| Crystal | Symmetry | System | Theory | PBEsol-1/2 band gap with the correction on N 2p and O 2p [eV] |
|---|---|---|---|---|
| CdGaON | Pca21 | shells: N 2p O 2p | PBEsol-1/2 on N 2p and O 2p | 2.16 |